compound  space group  case  method  remark  result
amorphous Al2O3 between TiN(001) electrodes with 5.2 more O per nm²  -  Al atom (bonded to 5 O at 1.84 to 1.94 Å and 1 N at 2.11 Å; 2.0 Å into the amorphous Al2O3 from the electrode's outer plane) in a stack  r²SCAN  one small model of the interface; the stack has a lower, rebuilt form  Al Bader charge (ground state) 2.59 e; increase in electron population on the core-hole atom from states within about 1 eV of the Fermi energy 0.00
wurtzite aluminum nitride  P63mc  C_Al, charge -1, atom: Al with 4 N at 1.88 to 1.96 Å and 1 C at 2.21 Å, 2.2 Å from the defect  r²SCAN  -  net Bader charge on Al in the ground state 2.40 e; Bader charge difference Δq of Al (defective minus pristine crystal) 0.00 e
extra Al atom in densified amorphous SiO2  -  charge 0, mean over cells  r²SCAN  the glass is a bond-switching model  Q_Bader(Al) at the saddle point of the migration path 0.45 e; net spin moment at the migration saddle point 1 μB; NN distance of Al (migration transition state, TS) 2.26 Å; glass strain energy at the top of the migration barrier 0.89 eV
interstitial Al in amorphous Al2SiO5  -  charge +3, mean over cells' lowest sites  r²SCAN  a learned potential made the glass  QTAIM charge of Al 2.59 e; total magnetic moment 0 μB
bare alpha-Al2O3 (0001)  -  surface Al atom (bonded to 6 O; 0.7 Å below the adsorbate-free surface's top heavy atom) beside reacted SiH3Cl (split into SiH3 (on O) and Cl (on Al)), coverage 0.73 per nm²  r²SCAN on r²SCAN+rVV10 geometries  other products may be lower  Al Bader charge (ground state) 2.49 e; final-state Bader charge of Al, including the core-hole charge 2.93 e
an extra Al atom in amorphous Ru72B28  -  relaxed from the largest voids, mean over sites  r²SCAN  a learned potential made the glass  electrons lost by Al at the lowest-barrier hop's transition state (Bader analysis) 2.16 e; VB(Al) at the TS of the lowest-Ea hop 4.5 Å3; on-site magnetic moment of aluminum at the saddle point of the lowest-activation-energy hop 0.0 μB; d_min(Al–X), X = any atom, at the lowest-energy-barrier saddle point 2.26 Å
WN (tungsten mononitride)  Pm-3m  Al_i  r²SCAN  -  q_Bader(Al) 2.55 e; atomic magnetic moment of aluminum 0.0 μB; relaxation volume 7.5 Å3; minimum Al-N distance 1.96 Å
4H-silicon carbide  -  (V_C–Al_Si) defect complex, 4H polytype, charge +1, on the C site with 4 Si at 1.89 Å and the Si site with 4 C at 1.88 to 1.89 Å, atom: Al with 3 C at 1.93 Å, part of the defect  r²SCAN  the vacancy's electrons may be shared out unevenly  net Bader charge on Al in the ground state 2.15 e
Nb (niobium)  Im-3m  Al_Nb at the (112) CTB, after sliding sideways from the ideal structure  r²SCAN  -  QTAIM charge of Al in the site adjacent to the fault plane -0.21 e; shortest interatomic distance from Al at the site adjacent to the fault plane (closest site) 2.83 Å; net atomic charge of Al from Bader analysis, far from the fault -0.27 e; dNN(Al) far from the fault 2.871 Å; relaxation volume far from the fault -2.5 Å3
GaN (gallium nitride)  P63mc  Al solute atom at an Ga lattice site near the I2 SF on (0001), charge 0  r²SCAN  -  QTAIM charge of Al in the site adjacent to the fault plane 2.49 e; shortest interatomic distance from Al at the site adjacent to the fault plane (closest site) 1.897 Å; net atomic charge of Al from Bader analysis, far from the fault 2.50 e; dNN(Al) far from the fault 1.896 Å; relaxation volume far from the fault -2.0 Å3
TaN (tantalum nitride)  P-6m2  aluminum diffusion via vacancies, on Ta's site, paired with a vacancy of Ta  r²SCAN  a structure wasn't relaxed in its final electronic state  QB(Al, TS) from Bader charge analysis 2.33 e; μ(Al) at the transition state 0.07 μB; defect relaxation volume in the saddle-point configuration -2.4 Å3; closest Al-N contact in the saddle-point configuration 2.10 Å; closest Al-Ta contact in the saddle-point configuration 2.69 Å
VN (vanadium nitride)  P-6m2  Al_i  r²SCAN  a structure wasn't relaxed in its final electronic state  q_Bader(Al) 1.84 e; atomic magnetic moment of aluminum 0.0 μB; relaxation volume 15.6 Å3; minimum Al-N distance 1.73 Å; minimum Al-V distance 2.22 Å
bare NiAl (110) substrate  -  surface Al atom (bonded to 6 Ni and 4 Al, and to O of the adsorbate; 0.1 Å above the adsorbate-free surface's top heavy atom; one of 2 alike) beside intact adsorbed HCOOH, coverage 1.08 per nm²  r²SCAN on r²SCAN+rVV10 geometries  -  Al Bader charge (ground state) 1.89 e; final-state Bader charge of Al, including the core-hole charge 0.62 e; range of initial-state Al 2p3/2 core-level shifts among like atoms (max − min) 0.25 eV
Al at an W site in a-Ru46W28N26  -  mean over sites  r²SCAN  a learned potential made the glass  QTAIM charge of Al 2.22 e; atoms-in-molecules (AIM) volume of Al 5.0 Å3; local moment on the Al atom 0.0 μB; separation of the aluminum atom from its closest neighbor 1.92 Å
bare MgO(100)  -  Al atom (bonded to 2 C and Cl, and to O of the surface) of intact adsorbed AlMe2Cl, coverage 0.71 per nm²  r²SCAN on r²SCAN+rVV10 geometries  -  Al Bader charge (ground state) 2.34 e; final-state Bader charge of Al, including the core-hole charge 2.47 e; increase in the adsorbate's Bader electron population with the core hole (an overestimate of the charge transfer) 0.20
bare Ru(0001) surface  -  Al atom (bonded to O and 2 C, and to 3 Ru of the surface) of intact adsorbed AlMe2(OiPr), coverage 0.99 per nm²  r²SCAN on r²SCAN+rVV10 geometries  at best metastable, as a reacted form is lower  Al Bader charge (ground state) 2.29 e; final-state Bader charge of Al, including the core-hole charge 1.95 e; increase in the adsorbate's Bader electron population with the core hole (an overestimate of the charge transfer) 1.10
bare RuAl (110) substrate  -  surface Al atom (bonded to 6 Ru and 3 Al, and to O of the adsorbate; level with the adsorbate-free surface's top heavy atom) beside reacted N2O (split into N2 (on Ru) and O (on Al and Ru)), coverage 1.00 per nm²  r²SCAN on r²SCAN+rVV10 geometries  other products may be lower  Al Bader charge (ground state) 2.04 e; final-state Bader charge of Al, including the core-hole charge 0.99 e
interstitial Al in amorphous LaAlO3  -  charge +3, mean over cells' lowest sites  r²SCAN  a learned potential made the glass  QTAIM charge of Al 2.56 e; total magnetic moment 0 μB
hydroxyl-terminated wurtzite ZnO(0001) with bridging OH at a surface density of 5.6 nm⁻²  -  Al atom (in C2H6Al; bonded to 2 C, and to 2 O of the surface) of reacted AlMe2Cl (split into C2H6Al (on O) and Cl (on Zn)), coverage 0.92 per nm²  r²SCAN on r²SCAN+rVV10 geometries  the slab has an unscreened polarization field; other products may be lower  Al Bader charge (ground state) 2.38 e; final-state Bader charge of Al, including the core-hole charge 2.62 e; increase in the adsorbate's Bader electron population with the core hole (an overestimate of the charge transfer) 0.28
Rh  Fm-3m  cleavage through a sheet of Al on Rh sites in the (111) plane, 4.0 Al per nm² or 1 per 4 primitive cells of the plane, neutral cell, cut between atomic planes 2.19 Å apart, with Al in the crystal before cleaving  r²SCAN  -  q_Bader(Al) 2.06 e; minimum Al-Rh distance 2.683 Å; sheet-normal dilatation 0.02 Å
dried amorphous SiO2, with strained, exposed Si and 1.4 free OH per nm²  -  Al atom (in AlCl2; bonded to 2 Cl, and to 2 O of the surface) of reacted AlCl3 (split into AlCl2 (on O) and Cl (on Si)), coverage 0.69 per nm²  r²SCAN on r²SCAN+rVV10 geometries  one small patch, and a learned potential made the glass; the surface is metastable, as it has a lower form; other products may be lower  Al Bader charge (ground state) 2.44 e; final-state Bader charge of Al, including the core-hole charge 2.75 e; increase in the adsorbate's Bader electron population with the core hole (an overestimate of the charge transfer) 0.27
W (tungsten)  Pm-3n  Al_W, the lowest of the inequivalent sites  r²SCAN  -  q_Bader(Al) 1.58 e; atomic magnetic moment of aluminum 0.0 μB; relaxation volume -2.6 Å3; minimum Al-W distance 2.81 Å
amorphous Al2O3 between Mo(110) electrodes with 6.2 more O per nm²  -  Al atom (bonded to 6 O at 1.87 to 2.09 Å; bonded to the added O; 3.3 Å into the amorphous Al2O3 from the electrode's outer plane) at interstitial O (3.5 Å into the amorphous Al2O3 from the electrode's outer plane) in a stack  r²SCAN  one small model of the interface; the stack has a lower, rebuilt form; includes a wider rearrangement of the stack  Al Bader charge (ground state) 2.60 e; increase in electron population on the core-hole atom from states within about 1 eV of the Fermi energy 0.01
bare Cu(111) surface  -  Al atom (bonded to 2 C and Cl, and to 3 Cu of the surface) of intact adsorbed AlMe2Cl, coverage 1.14 per nm²  r²SCAN on r²SCAN+rVV10 geometries  -  Al Bader charge (ground state) 2.17 e; final-state Bader charge of Al, including the core-hole charge 1.69 e; increase in the adsorbate's Bader electron population with the core hole (an overestimate of the charge transfer) 1.09
interstitial Al in amorphous TiO2  -  charge +3, mean over cells  r²SCAN  a learned potential made the glass  Q_Bader(Al) at the initial minimum of the migration path 2.59 e; total magnetization at the starting point of the migration path 0 μB; nearest-neighbour distance of Al in the initial state of migration 1.81 Å; initial-state strain energy of the glass matrix for migration 4.34 eV
interstitial Al in OH-containing a-SiO2 at one OH group per six Si  -  charge +1, mean over cells' lowest sites  r²SCAN  the glass is a bond-switching model  QTAIM charge of Al 2.54 e; total magnetic moment 0 μB
Al at an Ta site in a-TaN  -  mean over sites  r²SCAN  a learned potential made the glass  QTAIM charge of Al 2.25 e; atoms-in-molecules (AIM) volume of Al 4.9 Å3; local moment on the Al atom 0.0 μB; separation of the aluminum atom from its closest neighbor 1.90 Å
bare Al(111)  -  surface Al atom (bonded to 9 Al, and to Zn of the adsorbate; 0.1 Å above the adsorbate-free surface's top heavy atom; one of 2 alike) beside intact adsorbed ZnEt2, coverage 0.91 per nm²  r²SCAN on r²SCAN+rVV10 geometries  at best metastable, as a reacted form is lower  Al Bader charge (ground state) 0.27 e; final-state Bader charge of Al, including the core-hole charge -1.20 e
one Al atom on free-standing pristine monolayer MoS2 in the 1H phase, under 6% biaxial tension  -  where it lands  r²SCAN+rVV10  -  QTAIM charge of Al 1.02 e; shortest Al-S distance 2.59 Å; shortest Al-Mo distance 3.19 Å
lone aluminum adatom on suspended monolayer graphene with a subnanometre pore of one missing C6 ring, its 6 rim atoms replaced by oxygen  -  where it lands  r²SCAN+rVV10  -  QTAIM charge of Al 1.00 e; Hirshfeld-partitioned spin magnetization on Al 0.00 μB; total magnetic moment 0 μB; shortest Al-O distance 2.26 Å
amorphous Al2O3 capacitor with TaN(001) electrodes and 4.8 excess O atoms per nm²  -  Al atom (bonded to 5 O at 1.78 to 1.95 Å; 3.3 Å into the amorphous Al2O3 from the electrode's outer plane) in a stack  r²SCAN  one small model of the interface; the stack has a lower, rebuilt form  Al Bader charge (ground state) 2.60 e; increase in electron population on the core-hole atom from states within about 1 eV of the Fermi energy 0.00
amorphous HfO2 film with Ti3AlC(001) top and bottom electrodes  -  Al atom (bonded to 7 Ti at 2.68 to 2.92 Å and 1 Hf at 2.75 Å; 3.8 Å from the defect's centre; 0.3 Å into the electrode from the electrode's outer plane) at Si on Hf's site (3.2 Å into the amorphous HfO2 from the electrode's outer plane) in a stack  r²SCAN  one small model of the interface; the stack's own moments are left out  Al Bader charge (ground state) -1.14 e